Simulation summary

1. Ga2Au2Mg (space group P6_3/mmc, no. 194): r2SCAN shear modulus 8.6 GPa, Young's modulus (Y) 24.9 GPa, Poisson's ratio ν 0.45, calculated density 9.44 g/cm3, incompressibility K 87.4 GPa, universal elastic anisotropy index 2.7
2. TaBi3O7 (space group C222_1, no. 20): r2SCAN conduction-band density-of-states effective mass 0.75 m_e, effective density of states in the conduction band at 300 K 1.6e+19 cm^-3, energy distance from the lowest conduction band to the next 0.26 eV, hole effective mass m_h* 2.5 m_e, density of states effective mass of holes 5.7 m_e, N_v at 300 K 3.4e+20 cm^-3
3. Rb2LiPuI5 (space group Cmc21): r²SCAN+U site-projected magnetic moment of Pu 5.67 μ_B
4. AuAgSrBa (space group Amm2, no. 38): r2SCAN Bader volume averaged over Ba sites 31.0 Å3, Bader volume averaged over Sr sites 23.3 Å3, Bader volume averaged over Ag sites 36.1 Å3, Bader volume averaged over Au sites 40.4 Å3
5. ScPTe (space group Pmm2, no. 25): r²SCAN+rVV10 unscreened plasma energy of the conduction electrons 2.17 eV, lowest bare plasma energy over all polarisations 0.25 eV, position of the lowest plasmon resonance 16.94 eV, α_s (opaque sample) 60 %, visible light transmittance of a 10 nm film 33 %, spectral width of the hyperbolic regime 0.06 eV
6. Nb3ZnBa4O12 (space group Im-3m, no. 229): r2SCAN shear modulus 76.4 GPa, Young's modulus (Y) 198 GPa, Poisson's ratio ν 0.30, calculated density 6.54 g/cm3, incompressibility K 163 GPa, universal elastic anisotropy index 0.21
7. In5TiSc6 (space group Cmmm, no. 65): r2SCAN J_s 0.16 T, spin polarization of the density of states at the Fermi level -17 %
8. IrTlF6 (space group R-3m, no. 166): r²SCAN shifted to the HSE06 gap computed absorption onset relative to the band gap 0.11 eV, energy at which direct absorption first reaches 10 per micrometre 1.76 eV, 589 nm absorption coefficient due to k-conserving transitions 0.38 per μm, η_max of an ideal 0.5 μm thick solar cell (direct transitions only) 19.9 %
9. B1 KF: r2SCAN computed E_gap 6.9 eV; vs experiment: band gap = 10.9 eV
10. ZrCa6O8 (space group Fm-3m, no. 225): r2SCAN Bader volume averaged over Ca sites 11.9 Å3, Bader volume averaged over Zr sites 9.9 Å3, Bader volume averaged over O sites 16.8 Å3
11. FeMgGe (space group Pnma, no. 62): r2SCAN electric field gradient V_zz at Ge 5.47 ×10²¹ V/m², Ge quadrupolar asymmetry parameter η_Q 0.84, Ge quadrupolar coupling constant C_Q (absolute value) 25.9 MHz, max. NQR freq. (Ge) 4.06 MHz
12. PdSc4Ge3 (space group Pmm2, no. 25): r2SCAN interband ε_2 at 0.5 eV 52, interband ε_2 at 0.75 eV 47, interband ε_2 at 1 eV 29, interband ε_2 at 1.25 eV 21, interband ε_2 at 1.5 eV 21, interband ε_2 at 2 eV 15
13. Pt6YB2 (space group P6/mmm, no. 191): r2SCAN L* (CIELAB colour) 78, CIELAB a* -4, CIELAB b* -4, metric chroma C*_ab 6
14. Y2NiPt4Ga3 (space group P-4m2): r2SCAN formation energy per atom -1.0 eV atom⁻¹
15. SrZnOS (space group Cmcm): r2SCAN energy separation between the two highest valence bands 0.34 eV
16. GaCa2GeN (space group P2_1/m, no. 11): r2SCAN shear modulus 42.8 GPa, Young's modulus (Y) 104 GPa, Poisson's ratio ν 0.22, calculated density 3.89 g/cm3, incompressibility K 58.6 GPa, universal elastic anisotropy index 0.50
17. Y6CuSe5 (space group C2/m): r2SCAN unscreened plasma energy of the conduction electrons 2.40 eV, lowest bare plasma energy over all polarisations 2.31 eV, position of the lowest plasmon resonance 16.24 eV, plasmonic quality factor −ε_1/ε_2 at 633 nm 0.15, α_s (opaque sample) 56 %, visible light transmittance of a 10 nm film 58 %
18. Rb3CeY2O6 (space group C2/m): r²SCAN+U mean atomic volume 18 Å³ per atom
19. C22H18Br4O4 (space group C2/m): r²SCAN + SOC r2SCAN gap with SOC 0.39 eV
20. SnInPt2Sr (space group P2_1/m, no. 11): r2SCAN volume-normalized absorption cross section of a small nanosphere in water (400–700 nm) 26 μm²/μm³, volume-normalized absorption cross section of a small nanosphere in water (700–1350 nm) 4.4 μm²/μm³
21. ScBi3S6 (space group P2_1/m, no. 11): r²SCAN shifted to the HSE06 gap + SOC computed absorption onset relative to the band gap 0.29 eV, energy at which direct absorption first reaches 10 per micrometre 2.00 eV, 589 nm absorption coefficient due to k-conserving transitions 14 per μm, η_max of an ideal 0.5 μm thick solar cell (direct transitions only) 24.4 %
22. PdGeF6 (space group R-3, no. 148): GW (G0W0@r²SCAN) computed E_gap 5.7 eV
23. GaMgCa3 (space group Cmcm, no. 63): r2SCAN ε′(633 nm) -7.4, imaginary relative permittivity (2nk) at 633 nm 8.9
24. PbN2S2 (space group P2_12_12_1, no. 19): r²SCAN+rVV10 average QTAIM charge of Pb 1.19 e, average QTAIM charge of N -1.50 e, average QTAIM charge of S 0.91 e